First-principles data

Calculations on gaseous HfCl(NMe2) (name: chloro(dimethylamido)hafnium) with G0W0@ωB97X-D3(BJ)//ωB97X-D3(BJ) (remark: not checked against measurements; the spin-orbit correction may lower a closed shell slightly too much) yield a binding energy of occupied level 13, counted from the highest, with levels of like energy grouped of 24.0 eV and a binding energy of occupied level 14, counted from the highest, with levels of like energy grouped of 27.7 eV.

With G0W0@ωB97X-D3(BJ)//ωB97X-D3(BJ), we obtain for gaseous OsOCl3 (name: trichlorooxoosmium) (remark: not checked against measurements) a binding energy of occupied level 13, counted from the highest, with levels of like energy grouped of 15.4 eV, a binding energy of occupied level 14, counted from the highest, with levels of like energy grouped of 16.0 eV, a binding energy of occupied level 15, counted from the highest, with levels of like energy grouped of 16.0 eV, a binding energy of occupied level 16, counted from the highest, with levels of like energy grouped of 16.1 eV, a binding energy of occupied level 17, counted from the highest, with levels of like energy grouped of 25.4 eV and a binding energy of occupied level 18, counted from the highest, with levels of like energy grouped of 25.8 eV.

With G0W0@ωB97X-D3(BJ)//ωB97X-D3(BJ), we obtain for gaseous Pt(PF3)3 (name: tris(trifluorophosphine)platinum) (remark: not checked against measurements) a binding energy of occupied level 13, counted from the highest, with levels of like energy grouped of 40.0 eV.

With G0W0@ωB97X-D3(BJ)//ωB97X-D3(BJ), we obtain for gaseous MoMe(CO) (name: carbonyl(methyl)molybdenum) (remark: not checked against measurements) a binding energy of occupied level 13, counted from the highest, with levels of like energy grouped of 35.6 eV.

Calculations on gaseous BH(OiPr) (name: hydrido(isopropoxo)boron) with G0W0@ωB97X-D3(BJ)//ωB97X-D3(BJ) (remark: not checked against measurements) yield a binding energy of occupied level 13, counted from the highest, with levels of like energy grouped of 18.3 eV, a binding energy of occupied level 14, counted from the highest, with levels of like energy grouped of 20.4 eV, a binding energy of occupied level 15, counted from the highest, with levels of like energy grouped of 23.0 eV, a binding energy of occupied level 16, counted from the highest, with levels of like energy grouped of 25.4 eV and a binding energy of occupied level 17, counted from the highest, with levels of like energy grouped of 32.1 eV.

Calculations on gaseous [CuF]2 (name: copper monofluoride dimer) with G0W0@ωB97X-D3(BJ)//ωB97X-D3(BJ) (remark: not checked against measurements) yield a binding energy of occupied level 13, counted from the highest, with levels of like energy grouped of 35.5 eV.

With G0W0@ωB97X-D3(BJ)//ωB97X-D3(BJ), we obtain for gaseous B(NMe3) (name: (trimethylamine)boron) (remark: not checked against measurements) a binding energy of occupied level 13, counted from the highest, with levels of like energy grouped of 30.3 eV.

Calculations on gaseous RuCpEt (name: (cyclopentadienyl)(ethyl)ruthenium) with G0W0@ωB97X-D3(BJ)//ωB97X-D3(BJ) (remark: not checked against measurements) yield a binding energy of occupied level 13, counted from the highest, with levels of like energy grouped of 15.4 eV, a binding energy of occupied level 14, counted from the highest, with levels of like energy grouped of 17.5 eV, a binding energy of occupied level 15, counted from the highest, with levels of like energy grouped of 17.9 eV, a binding energy of occupied level 16, counted from the highest, with levels of like energy grouped of 19.6 eV, a binding energy of occupied level 17, counted from the highest, with levels of like energy grouped of 22.5 eV and a binding energy of occupied level 18, counted from the highest, with levels of like energy grouped of 23.9 eV.

Calculations on gaseous VH(OEt)3 (name: triethoxohydridovanadium) with G0W0@ωB97X-D3(BJ)//ωB97X-D3(BJ) (remark: not checked against measurements) yield a binding energy of occupied level 13, counted from the highest, with levels of like energy grouped of 14.8 eV, a binding energy of occupied level 14, counted from the highest, with levels of like energy grouped of 15.7 eV, a binding energy of occupied level 15, counted from the highest, with levels of like energy grouped of 16.0 eV, a binding energy of occupied level 16, counted from the highest, with levels of like energy grouped of 16.2 eV, a binding energy of occupied level 17, counted from the highest, with levels of like energy grouped of 16.2 eV and a binding energy of occupied level 18, counted from the highest, with levels of like energy grouped of 20.3 eV.

Calculations on gaseous CoI(CO)2 (name: dicarbonyliodocobalt) with G0W0@ωB97X-D3(BJ)//ωB97X-D3(BJ) (remark: not checked against measurements) yield a binding energy of occupied level 13, counted from the highest, with levels of like energy grouped of 15.8 eV, a binding energy of occupied level 14, counted from the highest, with levels of like energy grouped of 16.2 eV, a binding energy of occupied level 15, counted from the highest, with levels of like energy grouped of 17.2 eV, a binding energy of occupied level 16, counted from the highest, with levels of like energy grouped of 17.3 eV, a binding energy of occupied level 17, counted from the highest, with levels of like energy grouped of 20.0 eV and a binding energy of occupied level 18, counted from the highest, with levels of like energy grouped of 20.2 eV.

Calculations on gaseous Mg(iPr-amd) (name: (N,N'-diisopropylacetamidinato)magnesium) with G0W0@ωB97X-D3(BJ)//ωB97X-D3(BJ) (remark: not checked against measurements) yield a binding energy of occupied level 13, counted from the highest, with levels of like energy grouped of 14.3 eV, a binding energy of occupied level 14, counted from the highest, with levels of like energy grouped of 14.6 eV, a binding energy of occupied level 15, counted from the highest, with levels of like energy grouped of 15.2 eV, a binding energy of occupied level 16, counted from the highest, with levels of like energy grouped of 16.0 eV, a binding energy of occupied level 17, counted from the highest, with levels of like energy grouped of 16.7 eV and a binding energy of occupied level 18, counted from the highest, with levels of like energy grouped of 17.3 eV.

Calculations on gaseous GaMe(tBu) (name: (tert-butyl)(methyl)gallium) with G0W0@ωB97X-D3(BJ)//ωB97X-D3(BJ) (remark: not checked against measurements) yield a binding energy of occupied level 13, counted from the highest, with levels of like energy grouped of 21.7 eV, a binding energy of occupied level 14, counted from the highest, with levels of like energy grouped of 22.2 eV, a binding energy of occupied level 15, counted from the highest, with levels of like energy grouped of 25.3 eV, a binding energy of occupied level 16, counted from the highest, with levels of like energy grouped of 25.3 eV and a binding energy of occupied level 17, counted from the highest, with levels of like energy grouped of 25.6 eV.

Calculations on gaseous HfCl2(NMe2)2 (name: dichlorobis(dimethylamido)hafnium) with G0W0@ωB97X-D3(BJ)//ωB97X-D3(BJ) (remark: not checked against measurements) yield a binding energy of occupied level 13, counted from the highest, with levels of like energy grouped of 15.9 eV, a binding energy of occupied level 14, counted from the highest, with levels of like energy grouped of 16.3 eV, a binding energy of occupied level 15, counted from the highest, with levels of like energy grouped of 20.3 eV, a binding energy of occupied level 16, counted from the highest, with levels of like energy grouped of 23.3 eV, a binding energy of occupied level 17, counted from the highest, with levels of like energy grouped of 23.9 eV and a binding energy of occupied level 18, counted from the highest, with levels of like energy grouped of 27.5 eV.

With G0W0@ωB97X-D3(BJ)//ωB97X-D3(BJ), we obtain for gaseous Zr(vinyl)Cl3 (name: trichloro(vinyl)zirconium) (remark: not checked against measurements) a binding energy of occupied level 13, counted from the highest, with levels of like energy grouped of 25.0 eV and a binding energy of occupied level 14, counted from the highest, with levels of like energy grouped of 38.3 eV.

With G0W0@ωB97X-D3(BJ)//ωB97X-D3(BJ), we obtain for gaseous BCl2(NEtMe) (name: dichloro(ethylmethylamino)borane) a binding energy of occupied level 13, counted from the highest, with levels of like energy grouped of 16.5 eV and a binding energy of occupied level 14, counted from the highest, with levels of like energy grouped of 17.7 eV.